Crystal & Space group & Theory & Remark & Formation energy referenced to the Pm phases of SnGe$_3$TeSe$_3$ and SnPb$_3$TeSe$_3$ [meV per atom] \\
\hline
Sn2Pb3Ge3Te2Se6 & Cm & r2SCAN+rVV10 & doubtful: it includes the strain energy of another functional's geometry & 25.64 \\